Calculated properties

formula  case  theory  remark  log10 of the equilibrium fractional coverage by the intact molecule, ignoring reactions (250 °C)
amorphous SiO2 with a methylated surface, used as a model of SiOCH, having 2.8 Si-CH3 and 1.4 OH per square nanometer  tetrakis(dimethylamido)hafnium adsorbed on a full inhibitor layer of bis(dimethylamino)dimethylsilane (bound by SiMe2(NMe2)2 + H* → SiC4H12N* + C2H7N; 0.7 per nm²), 1.45 nm² surface unit cell, gas-phase pressure of 10 Pa  transition-state theory on optB88-vdW//r²SCAN+rVV10  not checked against measurements; one patch of a glass that a learned potential made; the slab may have a lower form; with estimated vibrations  -5.2
amorphous Si3N4 film surface with NH2 and NH site densities of 4.3 and 4.3 nm⁻², respectively  Hf(NO3)4 adsorbed, 1.16 nm² surface unit cell, gas-phase pressure of 10 Pa  transition-state theory on rev-vdW-DF2//r²SCAN+rVV10  not checked against measurements; one patch of a glass that a learned potential made; the slab has a lower form  -1.5
clean W(110)  methoxo(methyl)bis(methylcyclopentadienyl)hafnium adsorbed on a full inhibitor layer of butylphosphonic acid (bound by BuPO3H2 → PC4H10O3* + ½ H2; 5.4 per nm²), 1.48 nm² surface unit cell, gas-phase pressure of 10 Pa  transition-state theory on rev-vdW-DF2//r²SCAN+rVV10  not checked against measurements; with estimated vibrations  -10.5
clean Ru(0001)  TiCl4 adsorbed on a full inhibitor layer of bis(dimethylamino)dimethylsilane (bound by SiMe2(NMe2)2 → SiC6H17N2* + ½ H2; 1.9 per nm²), 1.57 nm² surface unit cell, gas-phase pressure of 10 Pa  transition-state theory on rev-vdW-DF2//r²SCAN+rVV10  not checked against measurements; it binds more strongly between the inhibitors; the adsorbed precursor is ionized, so this holds only at about one per cell; with estimated vibrations  -5.4
amorphous Al2O3 with 7.2 OH per nm²  Mo(C6H6)2 adsorbed on a full inhibitor layer of bis(dimethylamino)dimethylsilane (bound by SiMe2(NMe2)2 + H* → SiC4H12N* + C2H7N; 1.8 per nm²), 1.11 nm² cell, gas at 10 Pa  transition-state theory on rev-vdW-DF2//r²SCAN+rVV10  not checked against measurements; a structure isn't fully relaxed; one patch of a glass that a learned potential made; the slab has a lower form; with estimated vibrations  -8.0